Crystal	Space group	System	measured	Method	Remark	Surface energy per unit area [J m-2]
(1 1 0)-oriented zinc-blende gallium bismuthide surface	-	6.7 Å thin film	-	DFT (PBEsol)	-	0.43
(0 0 1)-oriented β-ruthenium tetraphosphide surface	P1̄	11.6 Å thin film	-	MACE-MPA-0 (machine-learned potential)	-	1.24
4H-Ag	P63/mmc	(0001) surface, 11.7 Å film	Ag (Fm-3m): mean surface energy = 1.13 J/m² (solid-vapor)	revPBE	doubtful: it includes the strain energy of another functional's geometry	0.62
(101̄0)-oriented Ti₂HfN₃ surface	P3̄m1	7.9 Å thin film	-	BLYP	doubtful: it includes the strain energy of another functional's geometry	2.26
(112̄0)-oriented CuPt-ordered GaAlAs₂ surface	-	10.2 Å thin film	-	DFT (PBE)	-	0.65
MnP-type NiSi	Pnma	(100) surface, 12.8 Å film	-	PBE+D2	doubtful: it includes the strain energy of another functional's geometry	2.68
(1 0 0)-oriented emplectite BiCuS₂ surface	-	9.2 Å thin film	-	PET-OMat-S (machine-learned potential)	-	0.30
diiron boride (Fe₂B)	I4/mcm	(1 0 1) facet, 8.0 Å thin film	-	revPBE	doubtful: it includes the strain energy of another functional's geometry	2.77